EAM (force field) gives PtAu5 in Cmmm a lowest zone-center optical phonon frequency (negative if imaginary) of 78.70 cm^-1.
HSE06 predicts that ordered Sn0.5Ge0.2Si0.3 in R3m (external pressure of 2 GPa) has an average volume per atom of 27 Å3/atom.
LDA predicts that SrSiO3 in P212121 (constrained to the BaSiO3 lattice) has a calculated VBM–CBM gap of 4.2 eV.
In experiments on Pb3O4 (red lead, P42/mbc), the band gap is 2.14 eV. revTPSS gives Pb3O4 in Pbam a calculated VBM–CBM gap of 1.1 eV.
SevenNet-l3i5 (machine-learned potential) gives SrCa2LaNi in P4/mmm (-2.25% (100) biaxial strain, out-of-plane dimension fixed) a lowest zone-center optical phonon frequency (negative if imaginary) of -75.61 cm^-1.
HSE06+D3(BJ) predicts that AsSe5F in P1 has a calculated VBM–CBM gap of 1.7 eV.
r2SCAN gives PdAg in P-6m2 a formation energy of -0.1 eV atom⁻¹.
LDA gives YH2S2Cl in P21/m (remark: doubtful: it includes the strain energy of another functional's geometry) a formation energy of -1.3 eV atom⁻¹.
PBEsol predicts that Rb3TlCl4 in I4/mmm (+3% (100) biaxial strain) (remark: without LO-TO splitting) has a top zone-centre optical mode of 137 cm^-1.
PBEsol predicts that TiZrGe in I4/mmm has a calculated VBM–CBM gap of 0.0 eV.
PBEsol predicts that Ir4Sb4Se3S in R3 (constrained to the Ir4Bi4Se3S lattice) (remark: without LO-TO splitting) has a top zone-centre optical mode of 300 cm^-1.
PBEsol gives Bi2S2Se in Pnnm a formation energy of -0.3 eV atom⁻¹.